[r2SCAN] PdSc2 (space group P-62m): plasma frequency = 2.38 eV, rms Fermi velocity = 1.94 ×10⁵ m/s, resistivity times mean free path = 20.0 ×10⁻¹⁶ Ω m², lowest plasma frequency = 1.56 eV, highest plasma frequency = 3.48 eV, resistivity times mean free path along best axis = 11.1 ×10⁻¹⁶ Ω m²
[r2SCAN] AuWTa2 (space group Cmmm): plasma frequency = 5.44 eV, rms Fermi velocity = 6.30 ×10⁵ m/s, resistivity times mean free path = 11.6 ×10⁻¹⁶ Ω m², lowest plasma frequency = 3.90 eV, highest plasma frequency = 6.17 eV, resistivity times mean free path along best axis = 9.46 ×10⁻¹⁶ Ω m²